Simulation summary

Formula	Symmetry	Case	Functional	Remark	Result
TaB	Cmcm	neutral B vacancy, 28-atom cell, Ta-rich	GGA-PBEsol	-	formation energy 1.3 eV
InAl3As4	P-43m	Pb substituting for Al, 1 in 12	GGA-PBEsol	doubtful: it includes the strain energy of another functional's geometry	ΔE_sub 1.9 eV
ordered Sn₀.₅Si₀.₅O₂	#113	(100) facet, slab thickness = 4.5 Å	HSE06@PBE	-	calculated energy gap 4.3 eV
ruthenium nickel silicide (RuNiSi₄)	#12	(100) facet, slab thickness = 12.5 Å	GGA-PBE	-	electron work function 5.0 eV